A (100)-oriented surface of monoclinic HfZrTi4N6 (C2/m) (film 9.2 angstroms in thickness) was studied in r2SCAN meta-GGA, where its DOS within ~0.2 eV of EF equals 0.330 states/eV per atom.
Within PBE+D3(BJ), an atomically thin sheet of monoclinic TaMoAs2I2 (Cm) (number of layers: 2) is found to have a computed E_gap of 0.00 eV.